{"compound": "V_O near the a-La₂O₃/a-HfO₂ interface", "system": "0.5 Å into the amorphous La2O3 from interface 1, total charge 0, reaction: the O vacancy + H2 → 2 H on its cations", "method": "r2SCAN meta-GGA", "remark": "one path at one site in one model; the H2 is bound to the site; not checked against measurements", "ΔE_FS vs. neutral site + H₂(g) [eV]": -2.12}
{"compound": "regular Ga–O bond near the Al₂SiO₅/GaN(0001) interface", "system": "0.1 Å into the amorphous Al2SiO5 from interface 1, the Ga face, (0001), of GaN against Al2SiO5, total charge 0, reaction: Ga-O + H2 → Ga-H + H-O", "method": "RPBE", "remark": "one path at one site in one model; the products have a lower arrangement; not checked against measurements", "ΔE_FS vs. neutral site + H₂(g) [eV]": 2.44}